Computed values

formula; symmetry; system; method; result
double perovskite MgLa2ZrO6 (010); -; thickness t = 8.6 Å; r2SCAN; electron affinity 1.9 eV
RbKNaSb; #164; -; MACE-MPA-0 (machine-learned potential); bulk modulus 13 GPa
Co3Si (010); #63; thickness t = 3.7 Å; PBEsol+DMFT; "largest lasting moment of a d shell in the paramagnet 1.639 μB; largest instantaneous moment of a d shell 1.865 μB"
Li2PtO3 (010); #12; thickness t = 9.0 Å; SevenNet-0+D3(BJ) (machine-learned potential); surface energy 2.2 J/m2